We ran DFT-r2SCAN on the neutral point defect v_Pt in Y3Pt4Ge6 (P21/m, No. 11) (Wyckoff position 2e at (0.65, 0.25, 0.6), Pt-rich limit) and found that its unrelaxed defect formation energy is 2.56 eV and its ΔM_tot is 0.0 μ_B.
We ran RPA+ on HSE06's orbitals on Ag_i diffusion in zircon-type HfSiO4 (q=0, unpaired electrons: 1) (remark: The program warned of lost_moment; this method missed its lab check) and found that its migration barrier along [0 0 1] is 0.07 eV.
When Nb on W's site in 2H-WS2 (P63/mmc) (in the growth that favours it most) is calculated with r2SCAN+rVV10 with HSE06 band edges, the formation energy (charge 0, Fermi level at VBM) is 0.23 eV and the formation energy (charge -1, Fermi level at VBM) is 0.32 eV.
When the point defect v_La in KLaTe2 (R-3m, No. 166) is calculated with r2SCAN+rVV10 with HSE06 band edges (remark: further charges may be stable), the (3+/2+) triple donor level above the valence band is 0.16 eV, the (3+/2+) triple donor level below the conduction band is 2.05 eV, the (2+/+) double donor level above the valence band is 0.40 eV, the (2+/+) double donor level below the conduction band is 1.80 eV, the (+/2-) transition level above the valence band is 0.90 eV and the (+/2-) transition level below the conduction band is 1.30 eV.
We ran r2SCAN with HSE06 band edges on the point defect Mo_As in rooseveltite (BiAsO4) and found that its (+/-) transition level above the valence band is 3.21 eV, its (+/-) transition level below the conduction band is 1.60 eV, its (-/2-) double acceptor level above the valence band is 3.84 eV, its (-/2-) double acceptor level below the conduction band is 0.98 eV, its (2-/3-) triple acceptor level above the valence band is 3.92 eV and its (2-/3-) triple acceptor level below the conduction band is 0.90 eV.
When the point defect F_i in CsBiF6 (R-3, No. 148) is calculated with DFT-HSE06, the (+/0) donor level above the valence band is 1.25 eV, the (+/0) donor level below the conduction band is 4.15 eV, the (0/-) acceptor level above the valence band is 3.18 eV and the (0/-) acceptor level below the conduction band is 2.22 eV.
We ran r2SCAN with HSE06 band edges on the point defect v_La in LaSb5O12 (R-3m, No. 166) (remark: further charges may be stable) and found that its unpaired electron count at charge 0 is 1 and its unpaired electron count at charge -3 is 0.00.
When ZnBrF (P21/c, No. 14) is calculated with r2SCAN+rVV10, the exfoliation energy per unit area is 9.1 meV Å⁻², the layer exfoliation energy (ΔE_exf) is 27 meV per atom, the monolayer E_vac − E_VBM is 7.83 eV and the monolayer electron affinity is 3.18 eV.